| formula | functional | remark | reaction enthalpy at 298 K [kJ/mol] |
|---|---|---|---|
| the gas-phase reaction Mg(NMe2)2 + NH3 → Mg(NH2)(NMe2) + HNMe2 | CCSD(T)//PBE0-D3(BJ) | not checked against measurements | -9.8 |
| gas-phase reaction CH2ICHO → CH2CHO + I | r2SCAN-D4//PBE0-D3(BJ) | - | 177.2 |